Within r2SCAN, RhNiMg2 (P4/mmm, no. 123) is found to have an energy width ΔE of the hyperbolic window of 0.00 eV and a mean ε2 over 800–2500 nm (interband only, no Drude term) of 37. Ta3TiMg4N8 (R-3m, no. 166) was studied in r2SCAN, where its energy width ΔE of the hyperbolic window equals 0.71 eV and its mean ε2 over 800–2500 nm (interband only, no Drude term) equals 0.67. RhMgSi (Pnma, no. 62) was studied in r2SCAN, where its energy width ΔE of the hyperbolic window equals 0.00 eV and its mean ε2 over 800–2500 nm (interband only, no Drude term) equals 28. Within r2SCAN, SrPdIn6 (P4/mmm) is found to have an energy width ΔE of the hyperbolic window of 0.00 eV and a mean ε2 over 800–2500 nm (interband only, no Drude term) of 30. Within r2SCAN, Al3Zn2La3 (Cmcm, no. 63) is found to have an energy width ΔE of the hyperbolic window of 0.00 eV and a mean ε2 over 800–2500 nm (interband only, no Drude term) of 41. Within r2SCAN, Ga2Pt2ScBa (P-3m1, no. 164) is found to have an energy width ΔE of the hyperbolic window of 0.22 eV and a mean ε2 over 800–2500 nm (interband only, no Drude term) of 24. Zn2Ni9V (P4/mmm, no. 123) was studied in r2SCAN, where its energy width ΔE of the hyperbolic window equals 0.00 eV and its mean ε2 over 800–2500 nm (interband only, no Drude term) equals 68. In3Ni2Sr3 (C2/m, no. 12) was studied in r2SCAN, where its energy width ΔE of the hyperbolic window equals 0.00 eV and its mean ε2 over 800–2500 nm (interband only, no Drude term) equals 32.